DFT results

* Fe₂Cs₃F₉ (P6₃/mmc), at 300 kelvin: r2SCAN+U frequency below which heat is carried (50%) 36 cm-1, frequency below which heat is carried (90%) 242 cm-1
* InGaAsP (R3m), at 600 K: r2SCAN+rVV10 lattice thermal conductivity 9.2 W/(m K), isotopically pure lattice thermal conductivity 9.2 W/(m K), lattice thermal conductivity in 100 nm grains 4.7 W/(m K), lattice thermal diffusivity 5.4 mm²/s, isochoric heat capacity 1.69 MJ/(m³ K), heat capacity weighted anharmonic linewidth percent of frequency 2.3
* La₂Sr₂O₅ (Cmce), negative charge carriers (e⁻): HSE06 with spin–orbit coupling Seebeck coefficient at 600 K (doping 1e+18 per cm³) -626 μV/K, Seebeck coefficient at 600 K (doping 1e+19 per cm³) -429 μV/K, Seebeck coefficient at 600 K (doping 1e+20 per cm³) -235 μV/K, Seebeck coefficient at 600 K (doping 1e+21 per cm³) -72 μV/K
* scandium monotelluride (P6₃/mmc): r2SCAN meta-GGA thermal pressure at 300 K (a) 2.7 MPa/K, thermal pressure at 300 K (b) 2.7 MPa/K, thermal pressure at 300 K (c) 3.0 MPa/K
* Sr5N2S2 (C2/m): r2SCAN and r2SCAN+rVV10 electronic permittivity 5.15, ionic permittivity 9.99, refractive index 2.27, birefringence 0.062, reflectance below the gap 0.151, electronic polarisability 31.0 Å³ per formula unit
* PtCs₂C₂ (P3̄m1), valence-band holes: HSE06 with spin–orbit coupling Seebeck coefficient at 900 K (doping 1e+18 per cm³) 734 μV/K, Seebeck coefficient at 900 K (doping 1e+19 per cm³) 536 μV/K, Seebeck coefficient at 900 K (doping 1e+20 per cm³) 336 μV/K, Seebeck coefficient at 900 K (doping 1e+21 per cm³) 130 μV/K
* C₂H₁₈N₈O₈P₂ (P1̄): r2SCAN+rVV10 (remark: has imaginary modes; without LO-TO splitting) highest zone-center phonon 3582 cm-1
* thallium metavanadate (Pbcm): r2SCAN meta-GGA electronic permittivity 4.29, refractive index 2.07, birefringence 0.059, reflectance below the gap 0.122, electronic polarisability 10.4 Å³ per formula unit, highest polar longitudinal frequency 982 cm-1
* ordered Cs₀.₅Li₀.₅NH₂SO₃ (P1̄), valence-band holes: r2SCAN with spin–orbit coupling (remark: The holes are so heavy that they may hop rather than move in bands, which the calculation assumes) Seebeck coefficient at 300 K (doping 1e+18 per cm³) 722 μV/K, Seebeck coefficient at 300 K (doping 1e+19 per cm³) 524 μV/K, Seebeck coefficient at 300 K (doping 1e+20 per cm³) 326 μV/K, Seebeck coefficient at 300 K (doping 1e+21 per cm³) 131 μV/K
* RhScBa₃O₆ (R3̄c): r2SCAN meta-GGA rms displacement at 298 K (Ba, c) 0.080 Å, rms displacement at 298 K (Ba, perpendicular to c) 0.076 Å, rms displacement at 298 K (Sc, c) 0.067 Å, rms displacement at 298 K (Sc, perpendicular to c) 0.065 Å, rms displacement at 298 K (Rh, c) 0.056 Å, rms displacement at 298 K (Rh, perpendicular to c) 0.060 Å
* ZnAg₂SiO₄ (Pc), negative charge carriers (e⁻): r2SCAN with spin–orbit coupling (remark: The undoped crystal's own electrons and holes change the coefficient by 10 μV/K or more up to 10¹⁸ per cm³ at 900 K, and the second set's often at heavier doping and lower temperature too. Those values hang on the gap, and on giving electrons and holes the same relaxation time. r2SCAN usually makes a gap too narrow. HSE06 gives these bands a gap of 2.18 eV) Seebeck coefficient at 900 K (doping 1e+18 per cm³) -474 μV/K, Seebeck coefficient at 900 K (doping 1e+19 per cm³) -308 μV/K, Seebeck coefficient at 900 K (doping 1e+20 per cm³) -134 μV/K
* Ca3Si2As4 (C2/c): r2SCAN meta-GGA rms displacement along one axis at 0 K (Ca) 0.054 Å, rms displacement along one axis at 0 K (Si) 0.049 Å, rms displacement along one axis at 0 K (As) 0.043 Å
* Ru₂Y₃Ge₃ (Cmcm): r2SCAN meta-GGA resistivity rise at 300 K 0.36 % per K, resistivity at 77 K 13 μΩ cm, resistivity of 8nm wire along best of three axes at 300 K 69 μΩ cm, current weighted mean free path at 300 K 4.6 nm, Drude lifetime at 300 K 13 fs, electronic thermal conductivity by Wiedemann Franz at 300 K 9.4 W/(m K)
* Ca₁₀O₂₅P₆ (P6̄): r2SCAN meta-GGA powder d 0.73 pm/V, largest d with pump and harmonic polarised alike 1.06 pm/V, Miller ratio 0.125 pm/V
* 3R-molybdenum disulphide (R3m), at 300 kelvin: r2SCAN+rVV10 median free path (heat carriers) 150 nm, median speed (heat carriers) 3.8 km/s, median lifetime (heat carriers) 29 ps
* ScCuS₂ (C2/m): r2SCAN meta-GGA (remark: without LO-TO splitting) highest zone-center phonon 355 cm-1
* BeHoKF₆ (P2₁/m), at 300 kelvin: r2SCAN meta-GGA lattice thermal conductivity 1.3 W/(m K), isotopically pure lattice thermal conductivity 1.3 W/(m K), lattice thermal conductivity in 100 nm grains 1.2 W/(m K), lattice thermal diffusivity 0.48 mm²/s, isochoric heat capacity 2.60 MJ/(m³ K), heat capacity weighted anharmonic linewidth percent of frequency 6.1
* CsPrS2 (R-3m), holes: HSE06 hybrid DFT highest power factor over relaxation time (with a coefficient of at least 100 microvolt per K, 300 K) 17 ×10¹⁰ W/(m K² s)
* Ruddlesden-Popper Cd₂Rb₃Cl₇: r2SCAN and r2SCAN+rVV10 highest polar longitudinal frequency 291 cm-1
* Cr₅MgS₈ (I4̄m2): r2SCAN meta-GGA rms displacement along one axis at 0 K (Mg) 0.056 Å, rms displacement along one axis at 0 K (Cr) 0.043 Å, rms displacement along one axis at 0 K (S) 0.049 Å
* Sr5Nb4O15 (P-3m1), electrons: HSE06 with spin–orbit coupling Seebeck coefficient at 300 K (doping 1e+18 per cm³) -538 μV/K, Seebeck coefficient at 300 K (doping 1e+19 per cm³) -344 μV/K, Seebeck coefficient at 300 K (doping 1e+20 per cm³) -184 μV/K, Seebeck coefficient at 300 K (doping 1e+21 per cm³) -114 μV/K
* Bi2GeO5 (Cmc21), at 300 K: r2SCAN meta-GGA cubic forces at classical thermal displacements percent of harmonic 15, four phonon percent of heat carrying phonons scattering 19, tunnelling percent of conductivity 26
* CrMg₂SrN₄ (Pmn2₁): r2SCAN meta-GGA (remark: without LO-TO splitting) highest zone-center phonon 898 cm-1
* SnCs₂As₂ (Ibam): HSE06 with spin–orbit coupling undoped conductivity over relaxation time (900 K) 0.00023 ×10¹⁸ per Ω m s
* MgSbF₆ (R3̄): r2SCAN meta-GGA rms displacement at 298 K (Mg, c) 0.092 Å, rms displacement at 298 K (Mg, perpendicular to c) 0.096 Å, rms displacement at 298 K (Sb, c) 0.084 Å, rms displacement at 298 K (Sb, perpendicular to c) 0.093 Å, rms displacement at 298 K (F, c) 0.141 Å, rms displacement at 298 K (F, perpendicular to c) 0.135 Å
* Rh₂SrO₆ (P3̄1m): PBEsol+U (remark: without LO-TO splitting) highest zone-center phonon 636 cm-1
* InSbS₄ (Imma), at 600 kelvin: r2SCAN meta-GGA frequency below which heat is carried in 100 nm grains (50%) 46 cm-1, frequency below which heat is carried in 100 nm grains (90%) 144 cm-1
* Ba4Mn3TiO12 (R-3m), at 300 K: r2SCAN+U lattice thermal conductivity 5.2 W/(m K), isotopically pure lattice thermal conductivity 5.2 W/(m K), lattice thermal conductivity in 100 nm grains 3.6 W/(m K), lattice thermal diffusivity 2.0 mm²/s, isochoric heat capacity 2.54 MJ/(m³ K), heat capacity weighted anharmonic linewidth percent of frequency 1.9
* scandium disilicide (I4₁/amd): r2SCAN meta-GGA highest phonon energy 56 meV
* Y₂TeO₆ (P2₁2₁2₁): r2SCAN meta-GGA energy above hull 0.0 meV/atom, cohesive energy 5.85 eV/atom, density 5.61 g/cm³, formation energy with spin-orbit coupling -2.781 eV/atom
* YPSe₄ (P1̄), valence-band holes: r2SCAN with spin–orbit coupling highest power factor over relaxation time (300 K) 13 ×10¹⁰ W/(m K² s), highest power factor over relaxation time (600 K) 20 ×10¹⁰ W/(m K² s), highest power factor over relaxation time (900 K) 25 ×10¹⁰ W/(m K² s)
* SrMgGe (P4/nmm): r2SCAN meta-GGA rms displacement at 298 K (Sr, c) 0.103 Å, rms displacement at 298 K (Sr, perpendicular to c) 0.106 Å, rms displacement at 298 K (Mg, c) 0.103 Å, rms displacement at 298 K (Mg, perpendicular to c) 0.097 Å, rms displacement at 298 K (Ge, c) 0.097 Å, rms displacement at 298 K (Ge, perpendicular to c) 0.091 Å